First-principles data

According to r2SCAN+rVV10, Sn4SbAsTe2 (P2/m) has a nearest neighbours (Sn–As) of 2.92 Å, a nearest neighbours (Sn–Sb) of 3.00 Å and a nearest neighbours (Sn–Te) of 3.10 Å.

At the DFT (r2SCAN) level, Y₂AuIn (P4/mmm, #123) shows a nearest neighbours (Y–Au) of 3.10 Å and a nearest neighbours (Y–In) of 3.28 Å.

According to DFT (r2SCAN), Sc₂Pd₃Zn (P3̄m1, #164) has a nearest neighbours (Pd–Zn) of 2.67 Å and a nearest neighbours (Sc–Pd) of 2.69 Å.

According to DFT (r2SCAN), CaMgIn₂ (Pnma, #62) has a nearest neighbours (Mg–In) of 2.95 Å and a nearest neighbours (Ca–In) of 3.24 Å.

At the DFT (r2SCAN) level, YSc₂S (R3m, #160) shows a nearest neighbours (Sc–S) of 2.54 Å and a nearest neighbours (Y–Sc) of 3.49 Å.

At the r2SCAN+rVV10 level, K₂PaU₂Se₆ (C2/m, #12) shows a nearest neighbours (Pa–Se) of 2.88 Å, a nearest neighbours (U–Se) of 2.94 Å and a nearest neighbours (K–Se) of 3.30 Å.

According to DFT (r2SCAN), LaGaC (C2/m, #12) has a nearest neighbours (C–C) of 1.30 Å, a nearest neighbours (Ga–Ga) of 2.46 Å and a nearest neighbours (La–C) of 2.53 Å.

According to DFT (r2SCAN), K₂Pt(CN)₄Br₂ (P2₁/c, #14) has a nearest neighbours (C–N) of 1.16 Å, a nearest neighbours (Pt–C) of 2.00 Å, a nearest neighbours (Pt–Br) of 2.51 Å and a nearest neighbours (K–N) of 2.86 Å.

At the DFT (r2SCAN) level, LiCdZnF₆ (P4₂nm, #102) shows a nearest neighbours (Zn–F) of 1.93 Å, a nearest neighbours (Li–F) of 2.00 Å and a nearest neighbours (Cd–F) of 2.13 Å.

According to r2SCAN+U, Sr₂Ca₂Mn₃FeO₁₂ (Pm, #6) has a nearest neighbours (Mn–O) of 1.88 Å, a nearest neighbours (Fe–O) of 1.90 Å, a nearest neighbours (Ca–O) of 2.36 Å and a nearest neighbours (Sr–O) of 2.46 Å.

At the DFT (r2SCAN) level, ScRuP (Pnma) shows a nearest neighbours (Ru–P) of 2.39 Å and a nearest neighbours (Sc–P) of 2.72 Å.

At the r2SCAN+rVV10 level, Rb₂MnTe₂ (Ibam, #72) shows a nearest neighbours (Mn–Te) of 2.74 Å and a nearest neighbours (Rb–Te) of 3.67 Å.

At the DFT (r2SCAN) level, BaGaB₄O₈(OH)·H₂O (P1̄, #2) shows a nearest neighbours (H–O) of 0.96 Å, a nearest neighbours (B–O) of 1.35 Å, a nearest neighbours (Ga–O) of 1.86 Å and a nearest neighbours (Ba–O) of 2.70 Å.

At the DFT (r2SCAN) level, La₈ScMg₂ (C2/m, #12) shows a nearest neighbours (La–La) of 3.49 Å, a nearest neighbours (La–Mg) of 3.51 Å and a nearest neighbours (La–Sc) of 3.56 Å.

According to r2SCAN+U, Ra₂CoMoO₆ (Fm3̄m, #225) has a nearest neighbours (Mo–O) of 1.94 Å, a nearest neighbours (Co–O) of 2.18 Å and a nearest neighbours (Ra–O) of 2.91 Å.

According to r2SCAN+U, K2Cu2IrO6 (R-3m) has a nearest neighbours (Cu–O) of 1.82 Å, a nearest neighbours (Ir–O) of 1.91 Å and a nearest neighbours (K–O) of 2.76 Å.

According to r2SCAN+rVV10, Cs3Au2I7 (I4/mmm) has a nearest neighbours (Au–I) of 2.86 Å and a nearest neighbours (Cs–I) of 3.81 Å.

According to DFT (r2SCAN), TiRhPtSn (I-4m2) has a nearest neighbours (Rh–Sn) of 2.80 Å, a nearest neighbours (Ti–Pt) of 2.80 Å and a nearest neighbours (Ti–Rh) of 2.80 Å.

According to r2SCAN+rVV10, Na₂MnSnSe₄ (I4̄, #82) has a nearest neighbours (Mn–Se) of 2.51 Å, a nearest neighbours (Sn–Se) of 2.54 Å and a nearest neighbours (Na–Se) of 2.83 Å.

At the r2SCAN+U level, Ba₃CrNp₂O₉ (Cm, #8) shows a nearest neighbours (Cr–O) of 1.99 Å, a nearest neighbours (Np–O) of 2.12 Å and a nearest neighbours (Ba–O) of 2.93 Å.

At the r2SCAN+rVV10 level, Rb₃Tl₃BaI₈ (R3̄m, #166) shows a nearest neighbours (Ba–I) of 3.44 Å, a nearest neighbours (Tl–I) of 3.50 Å and a nearest neighbours (Rb–I) of 3.62 Å.

At the DFT (r2SCAN) level, Hf₆FeIn₂ (P6̄2m, #189) shows a nearest neighbours (Hf–Fe) of 2.58 Å and a nearest neighbours (Hf–In) of 3.02 Å.

According to DFT (r2SCAN), Sc₄SnS₂ (Cmcm, #63) has a nearest neighbours (Sc–S) of 2.52 Å and a nearest neighbours (Sc–Sn) of 2.91 Å.

According to r2SCAN+rVV10, Cs₂RbMgI₅ (Immm, #71) has a nearest neighbours (Mg–I) of 2.83 Å, a nearest neighbours (Cs–I) of 3.71 Å and a nearest neighbours (Rb–I) of 4.09 Å.

According to DFT (r2SCAN), Zn₄MnS₅ (Cm, #8) has a nearest neighbours (Zn–S) of 2.33 Å and a nearest neighbours (Mn–S) of 2.39 Å.

According to DFT (r2SCAN), Ni2RhPt5 (Pbam) has a nearest neighbours (Ni–Pt) of 2.67 Å, a nearest neighbours (Rh–Pt) of 2.68 Å and a nearest neighbours (Pt–Pt) of 2.71 Å.

According to r2SCAN+rVV10, Ba₂OSe (P4/nmm, #129) has a nearest neighbours (Ba–O) of 2.42 Å and a nearest neighbours (Ba–Se) of 3.44 Å.

At the r2SCAN+rVV10 level, BiMnSe2 (R-3m) shows a nearest neighbours (Mn–Se) of 2.54 Å and a nearest neighbours (Bi–Se) of 2.90 Å.

At the DFT (r2SCAN) level, Sr₆Sc₂Al₄O₁₅ (C2, #5) shows a nearest neighbours (Al–O) of 1.73 Å, a nearest neighbours (Sc–O) of 2.07 Å and a nearest neighbours (Sr–O) of 2.35 Å.

According to DFT (r2SCAN), Na₂YMoO₄(PO₄) (Ibca, #73) has a nearest neighbours (P–O) of 1.53 Å, a nearest neighbours (Mo–O) of 1.76 Å, a nearest neighbours (Na–O) of 2.27 Å and a nearest neighbours (Y–O) of 2.28 Å.

According to DFT (r2SCAN), LiTiF₅ (Immm, #71) has a nearest neighbours (Ti–F) of 1.84 Å and a nearest neighbours (Li–F) of 1.85 Å.

At the r2SCAN+rVV10 level, SeAtBr (P1, #1) shows a nearest neighbours (Se–Br) of 2.35 Å, a nearest neighbours (Se–Se) of 2.36 Å, a nearest neighbours (Se–At) of 2.72 Å and a nearest neighbours (At–Br) of 2.95 Å.